Calculated properties

According to TM, γ''-NbNi3 [I4/mmm, no. 139] (+0.75% biaxial strain in the (001) plane) has a D(E) averaged from about 0.2 eV below to about 0.2 eV above EF of 0.427 states/eV per atom and an avg. Fermi velocity vF of 3.956 10⁵ m/s.

At the TM level, MoCu [Pmma, no. 51] shows a D(E) averaged from about 0.2 eV below to about 0.2 eV above EF of 0.711 states/eV per atom and an avg. Fermi velocity vF of 4.104 10⁵ m/s.

At the DFT-LDA level, B2 W0.5Mo0.5 [Pm-3m, no. 221] (+1% biaxial strain in the (001) plane) shows a D(E) averaged from about 0.2 eV below to about 0.2 eV above EF of 0.532 states/eV per atom, an avg. Fermi velocity vF of 6.444 10⁵ m/s, a strain energy per atom of 4.664 meV atom⁻¹ and a mean in-plane stress (negative in compression) of 5.820 GPa.

According to MGGAC, Ti2TaNi [Ama2, no. 40] has a D(E) averaged from about 0.2 eV below to about 0.2 eV above EF of 0.825 states/eV per atom.